{"formula": "CaC2", "sg": "R-3m", "xc": "r²SCAN + spin-orbit coupling", "valence spin splitting [meV]": 0.00, "valence spin splitting coefficient α [eV Å]": 0.00, "conduction spin splitting [meV]": 0.00, "conduction spin splitting coefficient α [eV Å]": 0.00}
{"formula": "P1 Se4 Tb1", "sg": "P-1, no. 2", "xc": "r²SCAN+rVV10", "energy of formation [eV/atom]": -1.0}
{"formula": "Al2 In3 Sr3", "sg": "C2/m, no. 12", "xc": "DFT-r2SCAN", "energy of formation [eV/atom]": -0.4}
{"formula": "Pd1 Se1 Te2", "sg": "P-1, no. 2", "xc": "r²SCAN+rVV10", "nearest neighbours (Se–Se) [Å]": 2.37, "nearest neighbours (Pd–Te) [Å]": 2.65}